First-principles data

Crystal & Symmetry & Method & Remark & Bulk modulus divided by modulus of rigidity & v$_{l}$ [km/s] & v$_{t}$ [km/s] & Average speed of sound [km/s] & Debye characteristic temperature [K] & Lower limit of lattice thermal conductivity [W/(m·K)] \\
\hline
MnSSe$_{4}$Zn$_{4}$ & No. 44 & r²SCAN & - & 2.39 & 4.53 & 2.35 & 2.63 & 277 & 0.64 \\
ZnMnGa4S8 & C2 & r²SCAN & - & 1.71 & 4.83 & 2.77 & 3.08 & 330 & 0.75 \\
AgInTi & No. 63 & r²SCAN & metallic, and in good metals electrons carry most of the heat & 2.43 & 4.37 & 2.25 & 2.52 & 283 & 0.70 \\
CsCd13 & Fm-3c & r²SCAN & metallic, and in good metals electrons carry most of the heat & 1.58 & 3.36 & 1.97 & 2.19 & 225 & 0.49 \\
Mg$_{5}$SnY$_{6}$ & No. 65 & r²SCAN & metallic, and in good metals electrons carry most of the heat & 1.65 & 4.72 & 2.73 & 3.03 & 300 & 0.63 \\
BrInO$_{3}$Te & No. 14 & r2SCAN+rVV10 & - & 1.54 & 3.64 & 2.15 & 2.38 & 274 & 0.66 \\
Bi3O4Cl & C2/c & r²SCAN & - & 1.79 & 2.97 & 1.68 & 1.87 & 208 & 0.49 \\
Ge$_{4}$Ir$_{3}$Mg$_{2}$Pt & No. 115 & r²SCAN & metallic, and in good metals electrons carry most of the heat & 4.40 & 4.32 & 1.80 & 2.04 & 236 & 0.67 \\
PdSb$_{2}$Zr$_{6}$ & No. 189 & r²SCAN & metallic, and in good metals electrons carry most of the heat & 1.90 & 5.24 & 2.92 & 3.25 & 345 & 0.79 \\
AuNa$_{3}$S$_{2}$ & No. 167 & r²SCAN & - & 2.03 & 3.61 & 1.97 & 2.20 & 230 & 0.52 \\
Co$_{2}$FeGa$_{2}$Ir$_{2}$Ti & No. 115 & r²SCAN & metallic, and in good metals electrons carry most of the heat & 2.39 & 5.31 & 2.75 & 3.08 & 389 & 1.1 \\
ScCrC2 & P63/mmc & r²SCAN & metallic, and in good metals electrons carry most of the heat & 1.37 & 8.81 & 5.36 & 5.92 & 808 & 2.3 \\